Simulation summary

| Crystal | Space group | Theory | Result |
|---|---|---|---|
| SrPtGe | I41md | r2SCAN | σ_abs/V for a small spherical nanoparticle in water at λ = 400–700 nm 19 μm²/μm³; σ_abs/V for a small spherical nanoparticle in water at λ = 700–1350 nm 8.1 μm²/μm³ |
| rhenium dioxide trifluoride | P21/c, no. 14 | r²SCAN+rVV10 | C11 33.3 GPa; C12 8.1 GPa; C13 14.6 GPa; C22 44.7 GPa; C23 12.9 GPa; C33 33.3 GPa |
| La2Ni4PdSi3 | P-4m2, no. 115 | r2SCAN | real part of the relative permittivity at 633 nm -4.3; absorptive part ε2 of the complex permittivity for 633 nm light 18 |
| Sr2Pd9Al16 | Immm, no. 71 | r2SCAN | average QTAIM atomic volume of Sr 18.2 Å3; average QTAIM atomic volume of Pd 30.0 Å3; average QTAIM atomic volume of Al 9.5 Å3 |
| La4BiSb2Te | P2/m | r²SCAN+rVV10 | elastic shear modulus 32.4 GPa; elastic modulus (E) 81.8 GPa; Poisson's ratio 0.26; mass per unit volume 6.75 g/cc; K 57.5 GPa; universal anisotropy 1.9 |
| CeHPo | P-6m2, no. 187 | r2SCAN | minimum cerium–hydrogen bond distance d_min 2.45 angstrom; minimum cerium–polonium bond distance d_min 3.33 angstrom |
| C6H16I2N2Pt | C2/c, no. 15 | r²SCAN+rVV10 | density of states effective mass for electrons 2.1 m0; conduction band effective density of states Nc at room temperature 7.8e+19 cm^-3; energy separation to the next conduction band 0.33 eV; valence-band hole effective mass 6.8 m0; m*_DOS,h 7.4 m0; effective density of states at the valence band edge at room temperature 5.1e+20 cm^-3 |
| Sr2CrNpS6 | P21/c, no. 14 | r2SCAN | magnitude of the Cr spin magnetic moment with spin-orbit coupling 2.69 μB; magnitude of the Np spin magnetic moment with spin-orbit coupling 2.21 μB; total spin magnetization with SOC 4.90 μB per formula unit |
| BaCu2GaSn | P4/nmm, no. 129 | r2SCAN | principal EFG component Vzz at the Ba site -1.07 ×10²¹ V/m²; asymmetry parameter η of the Ba EFG tensor 0.00; absolute value of the nuclear quadrupole coupling constant of barium 6.08 MHz; highest-frequency Ba NQR line 3.04 MHz; principal EFG component Vzz at the Ga site -2.33 ×10²¹ V/m²; asymmetry parameter η of the Ga EFG tensor 0.00 |
| NbPd4Pt4 | I4/mmm, no. 139 | r2SCAN | volume 15 Å3/atom |
| ordered Ba0.5Sr0.5AuSb | P-3m1, no. 164 | r²SCAN+rVV10 | Fermi-level DOS projected onto Ba 5d orbitals (per eV per Ba atom) 0.016; Fermi-level DOS projected onto Sr 4d orbitals (per eV per Sr atom) 0.011; Fermi-level DOS projected onto Au 5d orbitals (per eV per Au atom) 0.011; Fermi-level DOS projected onto Sb 5s orbitals (per eV per Sb atom) 0.006; Fermi-level DOS projected onto Sb 5p orbitals (per eV per Sb atom) 0.044 |
| Cs2Co3ScF12 | P-1, no. 2 | r²SCAN+U | volume 16 Å3/atom |
| Ca2InMoO6 | C2/m, no. 12 | HSE06 | computed band gap Eg 1.6 eV |
| Ti2PdSi2 | C2/m, no. 12 | r2SCAN | per-atom electron population of the occupied Ti(3d) states 2.9; barycentre of the filled part of the Ti 3d band referenced to the Fermi energy -1.76 eV; per-atom electron population of the occupied Pd(4d) states 9.2; barycentre of the filled part of the Pd 4d band referenced to the Fermi energy -4.55 eV; per-atom electron population of the occupied Si(3p) states 3.1; barycentre of the filled part of the Si 3p band referenced to the Fermi energy -3.78 eV |
| PbMg3Cl8 | R-3m | r²SCAN shifted to the HSE06 gap + SOC | optical absorption edge at 1 μm⁻¹ (direct transitions only) 4.64 eV; computed energy difference ΔE (absorption onset minus band gap) 0.44 eV; optical absorption edge at 10 μm⁻¹ (direct transitions only) 4.64 eV; α_dir(589 nm) 0.00 per μm; maximum theoretical PV efficiency for a 0.5-micrometer-thick absorber (direct absorption only) 0.0 % |
| Hf2ZnIn | P4/mmm, no. 123 | r2SCAN | ε2 at 0.5 eV excluding the intraband (Drude) term 67; ε2 at 0.75 eV excluding the intraband (Drude) term 40; ε2 at 1 eV excluding the intraband (Drude) term 21; ε2 at 1.25 eV excluding the intraband (Drude) term 19; ε2 at 1.5 eV excluding the intraband (Drude) term 16; ε2 at 2 eV excluding the intraband (Drude) term 16 |